Computed values

We ran HSE06 on r²SCAN geometries on an In atom (neighbours O at 2.05, 2.12, 2.14, 2.28 and 2.36 Å; H at 1.99 Å; nearest metal Zn at 2.94 Å; 1.99 Å from the defect) at an O vacancy holding one H (charge 0; as H on metal; the missing O was bonded to 3 In and 1 Zn; nearest metals Zn at 1.8 Å, In at 2.2 Å, In at 2.4 Å, In at 2.4 Å and Ga at 3.7 Å) in amorphous InGaZnO4 (remark: not checked against measurements; a learned potential made the glass; it may ionize in a larger cell; this method's Ga and In couplings were 30 to 70% too small in two measured radicals; the isotropic part lacks core polarization; this form is never the stable one in HSE06) and found that its ¹¹⁵In hyperfine tensor average (Axx + Ayy + Azz)/3 is 564 MHz, its ¹¹⁵In hyperfine coupling tensor principal component (smallest in magnitude) is 542 MHz, its ¹¹⁵In A-tensor principal value (middle by absolute value) is 543 MHz and its largest-magnitude principal value of the ¹¹⁵In hyperfine tensor is 608 MHz.